Computed values

Ir(111), with a quarter layer of O in fcc hollows (2×2), surface O atom (bonded to Ir, and to Si of the adsorbate; 0.8 Å above the adsorbate-free surface's top heavy atom) beside reacted SiBr4 (split into Br2Si (on Ir and O) and 2 × Br (on Ir)), coverage 0.98 per nm² | r2SCAN+rVV10 (remark: other products may be lower) | r(O-Ir): 2.07 Å | d(O–Si_ads): 1.61 Å